DFT results

HSE06 predicts that a complex of a hydrogen interstitial defect and a magnesium substitutional on boron in h-BN (at the measured lattice, charge -1, spin 1/2, about Cs symmetry) (remark: this charge is never the stable one) has a net spin on all the B atoms of 0.60 electrons, a net spin on all the H atoms of 0.00 electrons, a net spin on all the Mg atoms of 0.18 electrons and a net spin on all the N atoms of 0.21 electrons.